r2SCAN+rVV10 gives MoVS$_{4}$F in P$\bar{1}$ a formation energy per atom of -1.27 eV atom⁻¹.